DFT results

- monoclinic Cl2PoTe (C2/m): r2SCAN+D3(BJ)-ATM ΔH_mix relative to PoCl (C2/m) and TeCl (C2/m) -4.655 meV/atom
- monoclinic Cl4PoTe3 (Cm): r2SCAN+D3(BJ)-ATM ΔH_mix relative to PoCl (C2/m) and TeCl (C2/m) -1.876 meV/atom